{"compound": "fluorinated MgO(111), with 13.1 bridging F per nm²", "system": "recoil ejection of MgF from the surface, kick along the outward normal to the group MgF as a whole with ligands that it shared with its neighbours, which has 3 Mg-O, 2 Mg-F and 2 F-Mg bonds to the surface and whose Mg lies 0.96 Å below the highest atom, 0.91 nm² cell at 0 K", "method": "r²SCAN molecular dynamics", "remark": "not checked against measurements", "outward kinetic energy left to the MgF once it has escaped (estimated after a recoil of 14.01 eV) [eV]": 0.20, "outward kinetic energy left to the MgF once it has escaped (estimated after a recoil of 15.72 eV) [eV]": 2.62}